aluminum antimonide AlSb (#136), lattice fixed to that of GaSb
functional: HISS
frequency of the lowest Γ-point optical mode (negative values denote imaginary frequencies): 15.03 1/cm

BiSbAs<sub>2</sub> (#160), +1% strain along the [1-100] axis, no transverse cell relaxation
functional: rVV10
frequency of the lowest Γ-point optical mode (negative values denote imaginary frequencies): 36.69 1/cm

BaMg4Ga2Sn (P4/mmm)
functional: DFT (r2SCAN)
frequency of the lowest Γ-point optical mode (negative values denote imaginary frequencies): 82.92 1/cm

PdO2 (P-3m1)
functional: vdW-DF3-opt1
frequency of the lowest Γ-point optical mode (negative values denote imaginary frequencies): 491.8 1/cm

B20 NiSi (P213), +2.4% uniaxial strain along [111]
functional: DFT (PBEsol)
frequency of the lowest Γ-point optical mode (negative values denote imaginary frequencies): 111.8 1/cm

Ga<sub>4</sub>AlBN<sub>6</sub> (#146), under an applied pressure of 6 GPa
functional: PET-OMAD-S (machine-learned potential)
frequency of the lowest Γ-point optical mode (negative values denote imaginary frequencies): 156.7 1/cm

LaTeF (#187)
functional: PET-MAD-S 1.6 (machine-learned potential)
frequency of the lowest Γ-point optical mode (negative values denote imaginary frequencies): 112.0 1/cm
κ<sub>l</sub>,avg (300 K): 6.195 W/(m·K)
phonon thermal conductivity κ<sub>ph</sub> in the plane normal to c at 300 K: 5.993 W/(m·K)
phonon thermal conductivity along the c-axis at 300 K: 6.599 W/(m·K)
directionally averaged lattice thermal conductivity at 300 K without isotope scattering: 6.368 W/(m·K)

Ru-Al compound Ru<sub>2</sub>Al<sub>3</sub> (#164)
functional: hybrid DFT (HSE06)
frequency of the lowest Γ-point optical mode (negative values denote imaginary frequencies): 136.9 1/cm

Pb2MnTeO6 (Fm-3m)
functional: vdW-DF2
remark: not the ground state; doubtful
frequency of the lowest Γ-point optical mode (negative values denote imaginary frequencies): -207.6 1/cm

Hg<sub>4</sub>ZnSe<sub>2</sub>Te<sub>3</sub> (#160)
functional: PET-OMat-S (machine-learned potential)
frequency of the lowest Γ-point optical mode (negative values denote imaginary frequencies): 17.36 1/cm

chalcopyrite CuInTe<sub>2</sub>, -2% uniaxial deformation along [100]
functional: DFT (r2SCAN)
frequency of the lowest Γ-point optical mode (negative values denote imaginary frequencies): 50.82 1/cm

FeIr2Al3 (P4/mmm)
functional: DFT (PBEsol)
frequency of the lowest Γ-point optical mode (negative values denote imaginary frequencies): 100.0 1/cm

Ga4Te3Se (Pm)
functional: DFT (LDA)
frequency of the lowest Γ-point optical mode (negative values denote imaginary frequencies): 44.66 1/cm

Ba-Pd-In compound BaPdIn<sub>2</sub> (#63)
functional: PET-MAD-S 1.6 (machine-learned potential)
frequency of the lowest Γ-point optical mode (negative values denote imaginary frequencies): 48.65 1/cm

tantalum selenide Ta<sub>2</sub>Se (#129), -2.4% strain along the [110] axis, no transverse cell relaxation
functional: HSE06+D3(BJ)
frequency of the lowest Γ-point optical mode (negative values denote imaginary frequencies): 74.30 1/cm

zirconium tin germanide Zr<sub>4</sub>SnGe (#74)
functional: DFT (r2SCAN)
frequency of the lowest Γ-point optical mode (negative values denote imaginary frequencies): 74.31 1/cm